DFT-HSE06 gives K4CdO3 (Imm2) a theoretical least direct gap of 2.68 eV and a theoretical band gap with spin-orbit coupling of 2.61 eV.

DFT-r2SCAN predicts that SrO (Pa-3) has a theoretical least direct gap of 3.41 eV. In the lab, SrO (NaCl type, Fm-3m) shows a smallest direct gap of 5.79 eV (single crystal, 2 K, direct gap at X point).

DFT-HSE06 predicts that HgBF4 (R-3m) has a theoretical least direct gap of 4.43 eV.

DFT-HSE06 gives Mg2Si2(BF4)3F9 (P3) a theoretical least direct gap of 9.32 eV.